Computed values

When Mg3Zn3S5Se (P3m1, no. 156) is calculated with r²SCAN, the harmonic mean of the directional hole effective masses is 0.468 mₑ.
We ran MS0 on B4P2BiSb (P-4m2, no. 115) and found that its harmonic mean of the directional hole effective masses is 0.246 mₑ.